DFT results

O_i near the SiO2/4H-SiC(11-20) interface, on the a-SiO2 side, 0.8 Å from interface 1, bonds to Si: 2 at charge 0, 2 at charge -2 by HSE06 (remark: one site in one model; the defect moves or rebonds away from this site; its depth differs with its charge) → net spin moment (charge state -2) 0.00 μB, length of the O atom's shortest bond, to Si (charge state -2) 1.602 Å, intrinsic atomic orbital (IAO) charge of the O atom (charge state -2) -0.94 e
an Al vacancy near the interface of SiO2 on the polar faces of Al0.25Ga0.75N, 5.8 Å into the Al0.25Ga0.75N from interface 1, the metal face, (0001), of Al0.25Ga0.75N against SiO2, at a site bonded to 4 N by HSE06 (remark: one site in one model) → net spin moment (charge state -1) 2 μB, shortest distance across the vacancy, N-N (charge state -1) 3.34 Å, largest Hirshfeld spin of one atom, on N (charge state -1) 0.74 μB
a Si vacancy near the interface of SiO2 on relaxed Si0.5Ge0.5(001), 8.9 Å into the Si0.5Ge0.5 from interface 2, at a site bonded to 2 Ge + 2 Si by HSE06 (remark: one site in one model) → net spin moment (charge state +1) 1 μB, shortest distance across the vacancy, Ge-Ge (charge state +1) 3.12 Å, largest Hirshfeld spin of one atom, on Si (charge state +1) 0.46 μB
an N vacancy near the interface of SiO2 on the polar faces of GaN, 3.2 Å into the GaN from interface 2, the N face, (000-1), of GaN against SiO2, at a site bonded to 4 Ga by HSE06 (remark: one site in one model) → net spin moment (charge state +2) 1 μB, shortest distance across the vacancy, Ga-Ga (charge state +2) 3.37 Å, largest Hirshfeld spin of one atom, on Ga (charge state +2) 0.19 μB